crystal; case; method; remark; result
gaseous SnCl2(NEt2); name: dichloro(diethylamido)tin; B2GP-PLYP-D3(BJ)//ωB97X-D3(BJ); not checked against measurements; "VIE 8.73 eV; AIE (cation is a loosely bound fragment complex) 5.96 eV; EA_vert 2.47 eV; adiabatic electron affinity 3.06 eV; VDE of the anion 3.66 eV"
gaseous SiF(OMe)2; name: fluorodimethoxosilicon; ωB97M-V//ωB97X-D3(BJ); not checked against measurements; "VIE 8.31 eV; ionization energy (adiabatic) 6.76 eV; EA_vert 0.89 eV; adiabatic electron affinity 1.83 eV; VDE of the anion 2.63 eV"
gaseous InF3(CO); name: carbonyltrifluoroindium; CCSD(T)//ωB97X-D3(BJ); not checked against measurements; "VIE 13.76 eV; adiabatic ionization energy (AIE) including structural rearrangement of the cation 11.83 eV; EA_vert 0.51 eV"
gaseous B(SiH3)Cl2; name: dichloro(silyl)borane; B2GP-PLYP-D3(BJ)//ωB97X-D3(BJ); not checked against measurements; "VIE 10.53 eV; ionization energy (adiabatic) 9.62 eV; EA_vert 0.33 eV; adiabatic electron affinity 0.73 eV; VDE of the anion 1.22 eV"